First-principles data

Formula, Case, Theory, Remark, "Log10 of the rate of crossing the barrier in s⁻¹ (from the gas at 1 Torr, per free site, 25 °C)", "Log10 of the rate of crossing the barrier in s⁻¹ (from the gas at 1 Torr, per free site, 250 °C)", "Log10 of the rate of crossing the barrier in s⁻¹ (from the gas at 1 Torr, per free site, 600 °C)", "Log10 of the rate constant of crossing the barrier in s⁻¹ (from the adsorbed state, 25 °C)", "Log10 of the rate constant of crossing the barrier in s⁻¹ (from the adsorbed state, 250 °C)"
(111)-oriented silicon in which every top surface atom carries one F atom, "etch step (*Si)2SiF2 + HCl(g) → (*Si)SiClF2 + *SiH (HCl breaking the Si-Si back bond; once the site has reacted with 1 F2), 1.15 nm² cell", transition-state theory on r2SCAN+rVV10, this method missed its lab check on barriers; an adsorbed atom starts beneath the surface, -18.7, -9.7, -4.7, -12.4, -2.5